DFT results

| Compound | System | Method | Remark | Result |
|---|---|---|---|---|
| Cu_6 on clean IrO$_{2}$(110) | lowest form found, unreacted with the surface | PBEsol | the same calculation in r2SCAN+rVV10 missed its lab check; may include a change of the surface itself; the thin slab distorts | cluster binding energy per atom vs. separated adatoms on the surface (positive = bound) 0.50 eV; dissociation energy for loss of one atom as an isolated adatom 0.39 eV |
| a 3-atom Bi cluster on bare GaN(10-10) | lowest form found, unreacted with the surface | rev-vdW-DF2 | the same calculation in r2SCAN+rVV10 missed its lab check | cluster binding energy per atom vs. separated adatoms on the surface (positive = bound) 0.64 eV; dissociation energy for loss of one atom as an isolated adatom 0.46 eV; E$_{bind}$ per atom, free-atom reference (positive = stable) 2.91 eV |